Formula & Symmetry & System & Functional & Result & measured \\
\hline
Ca2CdPt4Ge3 & P-4m2 & - & MACE-MPA-0 (machine-learned potential) & elastic constant C44 21.83 GPa; Poisson's ratio (Hill average) 0.414; longitudinal speed of sound in a polycrystal 3.281 km/s; transverse speed of sound in a polycrystal 1.259 km/s; elastic Debye temperature 157.3 K & - \\
rhombohedral K$_5$H$_4$Cl & R$\bar{3}$m, No. 166 & - & PET-MAD-S 1.6 (machine-learned potential) & elastic constant C44 14.35 GPa; Poisson's ratio (Hill average) 0.205; longitudinal speed of sound in a polycrystal 4.268 km/s; transverse speed of sound in a polycrystal 2.599 km/s; elastic Debye temperature 295.0 K & - \\
WZr2Mo2C5 & R3m & - & PET-OMAD-S (machine-learned potential) & elastic constant C44 113.7 GPa; Poisson's ratio (Hill average) 0.315; longitudinal speed of sound in a polycrystal 6.864 km/s; transverse speed of sound in a polycrystal 3.568 km/s; elastic Debye temperature 533.2 K & - \\
YPdGa & P-62m & - & PET-MAD-S 1.6 (machine-learned potential) & elastic constant C44 50.90 GPa; Poisson's ratio (Hill average) 0.343; longitudinal speed of sound in a polycrystal 4.232 km/s; transverse speed of sound in a polycrystal 2.068 km/s; elastic Debye temperature 256.5 K & - \\
rhombohedral TiKTe$_2$ & R3m, No. 160 & on the lattice of KZrTe2 & PET-OMat-S (machine-learned potential) & elastic constant C44 13.76 GPa; Poisson's ratio (Hill average) 0.238; longitudinal speed of sound in a polycrystal 3.236 km/s; transverse speed of sound in a polycrystal 1.897 km/s; elastic Debye temperature 197.2 K & - \\
rhombohedral AlTi$_3$Mn$_2$S$_8$ & R$\bar{3}$m, No. 166 & - & PET-OMat-S (machine-learned potential) & elastic constant C44 26.77 GPa; Poisson's ratio (Hill average) 0.329; longitudinal speed of sound in a polycrystal 5.716 km/s; transverse speed of sound in a polycrystal 2.883 km/s; elastic Debye temperature 360.9 K & - \\
tetragonal Ir$_2$Nb$_3$ & P4/mmm, No. 123 & - & PET-OMAD-S (machine-learned potential) & elastic constant C44 56.37 GPa; Poisson's ratio (Hill average) 0.378; longitudinal speed of sound in a polycrystal 4.671 km/s; transverse speed of sound in a polycrystal 2.066 km/s; elastic Debye temperature 275.1 K & Nb0.6Ir0.4 (alloy): Debye temperature = 371 K \\
Ca2MnI6 & P-31m & - & rev-vdW-DF2 & elastic constant C44 5.09 GPa; largest spin moment on one atom 4.346 μB; magnetocrystalline anisotropy (positive for an easy axis) -0.007 meV/atom; magnetocrystalline anisotropy per volume (positive for an easy axis) -0.028 MJ/m³; orbital moment of the most magnetic element 0.027 μB; Poisson's ratio (Hill average) 0.270 & - \\